Calculated properties

In-doped tetragonal (P42/nmc) ZrO2 with In on 12.5% of cation sites and compensating vacancies on 3.12% of O sites (stress-free, Zr28In4O62 SQS supercell, one configuration) was studied in r²SCAN+rVV10, where its density equals 6.187 g/cm³ and its effective polar phonon frequency equals 213 cm-1. The reaction H* + H* → H2(g) (recombinative desorption) at neighbouring atoms of two dimers in one row (Si-H and Si-H) on otherwise uncovered Si(001)-2×1 surface, one Ga atom buried just below the reacting site (A = 2.36 nm² per surface cell) was studied in HSE06-D3(BJ)//r²SCAN+rVV10 (remark: not checked against measurements; a bare dimer is flat rather than buckled in some state; other bonds change too), where its reaction energy (to the separated products) equals 1.86 eV. Within DD-RSH-CAM, the point defect Ni_i in ferroelectric orthorhombic ZrO2 (remark: a lower state may be missing; this method missed its lab check on levels) is found to have a zero phonon line (hole capture at charge +1) of 4.73 eV, a relaxation energy (hole capture at charge +1) of 1.71 eV, a mean phonon energy (hole capture at charge +1) of 55 meV, a lower bound on the Huang Rhys factor (hole capture at charge +1) of 31.2, a classical barrier to nonradiative capture (hole capture at charge +1) of 1.34 eV and an emission peak if radiative (hole capture at charge +1) of 3.02 eV. Within r²SCAN-D4//ωB97X-D3(BJ), the exchange reaction MoF6(g) + Al(N(CH3)2)3(g) → Mo(N(CH3)2)F5(g) + Al(N(CH3)2)2F(g) (remark: not checked against measurements) is found to have a transition-state enthalpy at 298 K (relative to the separated reactants, singlet path, step 2 of 2) of -133.1 kJ/mol. Within r²SCAN on r²SCAN+rVV10 geometries, a C atom (in a molecule with no bond to the surface; bonded to H and 2 N; C-N 1.32 to 1.36 Å) of intact adsorbed 1,2,4-triazole on amorphous SiO2 bearing 4.1 OH groups per square nanometer (coverage 0.69 × 10¹⁴ cm⁻²) (remark: one small patch, and a learned potential made the glass; the surface is metastable, as it has a lower form) is found to have a Bader charge of C (ground state) of 1.08 e, a Bader charge of C (with the core hole, counting its charge) of -0.21 e and an adsorbate's gain of Bader electrons with the core hole (which overstates the charge transfer) of 0.10. the complexation equilibrium [Zn(H2O)6]²⁺ + CHN4⁻ ⇌ [Zn(CHN4)(H2O)5]⁺ + H2O in water (ligand, in any protonation state: tetrazolate) was studied in DLPNO-CCSD(T)/CBS//B3LYP-D4 plus ωB97M-V/SMD solvation with no outer waters (remark: the same calculation in ωB97M-V/SMD missed its lab check; the method's mean absolute error on like measurements is 9.5 log units), where its log10 of the binding constant at 25 °C equals 4.7. the reaction CoI2* → CoI* + I* on Al/Co-terminated CoAl(110) was studied in harmonic transition-state theory on RPBE//rev-vdW-DF2 (remark: the program warned about an electronic state), where its log10 of the backward rate constant in s⁻¹ (300 °C, per site at unit coverages) equals 8.0. Within r²SCAN on r²SCAN+rVV10 geometries, a C atom (in C8H24N4Ta; bonded to 3 H and N; C-N 1.46 Å) of reacted Ta(NMe2)5 (split into C8H24N4Ta (on W) and C2H6N (on W)) on W(110) (clean surface) (coverage 0.88 × 10¹⁴ cm⁻²) (remark: other products may be lower) is found to have a Bader charge of C (ground state) of 0.35 e, a Bader charge of C (with the core hole, counting its charge) of -0.75 e and an adsorbate's gain of Bader electrons with the core hole (which overstates the charge transfer) of 0.61. The point defect Co_Si in zinc-blende Ge0.5Si0.5 was studied in DFT-r2SCAN, where its Bader charge of the Co atom (defect charge +1) equals -0.04 e, its Bader charge of the Co atom (defect charge 0) equals 0.03 e and its Bader charge of the Co atom (defect charge -1) equals 0.07 e. the gas-phase reaction ZnCl(OiPr) → ZnCl(OH) + propene was studied in transition-state theory on ωB97M(2)//PBE0-D3(BJ) (remark: not checked against measurements), where its log10 of the high-pressure rate constant in s⁻¹ (200 °C) equals -13.6, its log10 of the high-pressure rate constant in s⁻¹ (300 °C) equals -8.7 and its log10 of the high-pressure rate constant in s⁻¹ (400 °C) equals -5.3. Within transition-state theory on ωB97M-V//r²SCAN+rVV10, the reaction H* + H* → H2(g) (recombinative desorption) at two neighbouring top atoms (B-H and Ga-H) on H/GaN(0001) (H-covered to 0.75 monolayer, 1.05 nm² periodic surface cell) (remark: r2SCAN+rVV10 missed its lab check on barriers) is found to have a log10 of the rate constant of crossing the barrier in s⁻¹ (700 °C) of 1.3, a log10 of the rate constant of crossing the barrier in s⁻¹ (900 °C) of 3.4 and a log10 of the rate constant of crossing the barrier in s⁻¹ (1100 °C) of 4.9. fcc Ir(111) with an ordered adlayer of one H atom per primitive surface cell (primitive surface cell) was studied in DFT-r2SCAN (remark: not checked against measurements; the layer's order was imposed; the layer has no moiré or disorder to scatter from), where its fraction of electrons reflected into another band equals 0.44.